Calculated properties

Ta2Cu3Ni3 (#187) by EAM (force field) => mean atomic volume 12.2 Å³ per atom
Zr3GaN (#63) by WC (remark: doubtful: it includes the strain energy of another functional's geometry) => formation enthalpy -1.26 eV/atom
AgCuCdSnSe2S2 (#81), m/n superlattice, m = 2, n = 2 by DFT-PBEsol => reflectance R at λ = 589 nm 22.34 %, refractive index at 589 nm 2.548, extinction coefficient at 589 nm 0.731, refractive index at 193 nm 1.937, extinction coefficient at 193 nm 1.953
V6GaIr (F4132), 2 + 2 superlattice by MACE-MPA-0 (machine-learned potential) => formation enthalpy -0.36 eV/atom
Cu2PdAuSn2 (P4/nmm), 2 + 2 superlattice by MACE-MPA-0 (machine-learned potential) => Hill-averaged shear modulus GH 22.88 GPa, aggregate Young's modulus Y (VRH) 63.17 GPa, ν_VRH 0.381, polycrystalline longitudinal sound velocity 3.402 km/s, vt (polycrystal) 1.494 km/s, Debye characteristic temperature from elastic data 191.5 K
Nb2Co2SiGe (#11), m/n superlattice, m = 2, n = 2 by DFT-r2SCAN => mean atomic volume 13.5 Å³ per atom
Cs2PdBiSb (#38), m/n superlattice, m = 1, n = 1 by SG4 => formation enthalpy -0.40 eV/atom
Ir3SiGe (#13), m/n superlattice, m = 2, n = 2 by DFT-PBEsol => average DOS within approximately ±0.4 eV of the Fermi level 0.242 states/eV per atom
CaMgSbI, two-dimensional structure by GW (G₀W₀@r2SCAN) => theoretical lowest direct bandgap 3.600 eV
Mo2RhCo (#139) by DFT (LDA) (remark: doubtful: it includes the strain energy of another functional's geometry) => formation enthalpy -0.10 eV/atom
TaSbRh6 (#123), m/n superlattice, m = 2, n = 2 by SevenNet-0 (machine-learned potential) => mean atomic volume 15.3 Å³ per atom
CsKTl2Pb2 (#99) by DFT-r2SCAN => density 6.879 g/cm^3, average nearest-neighbor distance 3.382 Å, lattice parameter a 5.117 Å, lattice parameter c 9.175 Å, mean Tl–neighbor distance (4 nearest neighbors) 3.189 Å
FePt4Pd3 (#139) by DFT-PBEsol => spin polarization P close to the Fermi level -13.67 %, largest atomic spin magnetic moment 3.210 μB
ordered InAs0.5P0.5 (#129), m/n superlattice, m = 2, n = 2 by MACE-MPA-0 (machine-learned potential) => mean atomic volume 22.3 Å³ per atom
SnPbO2 (Pbcm), 2 + 2 superlattice by DFT-HSE06 => theoretical energy band gap 2.09 eV
MoRuSi (#62) by WC (remark: doubtful: it includes the strain energy of another functional's geometry) => formation enthalpy -0.39 eV/atom
dizirconium silicide (#129) by PET-MAD-S 1.6 (machine-learned potential) => incompressibility 110 GPa
Ca2GeSiN4 (#82) by HSE06+BSE => n at 589 nm including e–h interaction 2.359
Cs2Tl2NiPdSe4 (#31), m/n superlattice, m = 2, n = 2 by DFT-PBEsol (remark: doubtful: the gap is so narrow that the bands may be crossed or inverted) => theoretical energy band gap 0.13 eV
Y4PdPtAl2 (#25), m/n superlattice, m = 1, n = 1 by DFT-r2SCAN => average DOS within approximately ±0.4 eV of the Fermi level 0.846 states/eV per atom
Ni4AlGaSi2Ge4 (P1), 2 + 2 superlattice by PET-OMat-S (machine-learned potential) => mean atomic volume 14.3 Å³ per atom
InGaNAs (#156) by DFT-r2SCAN => mean atomic volume 19.0 Å³ per atom
TiNbFe3Pt3 (#47), m/n superlattice, m = 2, n = 2 by DFT-r2SCAN (remark: doubtful: it includes the strain energy of another functional's geometry) => formation enthalpy -0.46 eV/atom
aluminum monosulfide (#139) by DFT-HSE06 => formation enthalpy -0.79 eV/atom